First-principles data

[r²SCAN] alpha-Al2O3 in R-3c, Ca on Al's site next to F on O's site, charge 0: avg. Bader charge (2 Al sites, 2.4 Å from defect center) = 2.50 e, avg. Bader charge (2 O sites, 2.4 Å from defect center) = -1.64 e, avg. Bader charge (2 O sites, 2.6 Å from defect center) = -1.65 e, Bader partial charge q on one aluminum atom lying 2.6 Å from the defect center = 2.51 e, Bader partial charge q on one oxygen atom lying 2.7 Å from the defect center = -1.62 e, Bader partial charge q on one oxygen atom lying 2.8 Å from the defect center = -1.68 e
[r²SCAN on r²SCAN+rVV10 geometries] bare Al(111), surface Al atom (bonded to 9 Al, and to Cu of the adsorbate; 0.1 Å below the adsorbate-free surface's top heavy atom; one of 3 alike) beside the adsorbed product of the step Cu(acac)2 → Cu(acac)* + acac*, coverage 0.91 per nm² (remark: the product may have lower forms): ground-state Bader charge of Al = 0.28 e, atoms-in-molecules (AIM) charge on Al with the core vacancy present and its charge counted = -1.40 e, range of initial-state Al 2p3/2 core-level shifts among like atoms (max − min) = 0.22 eV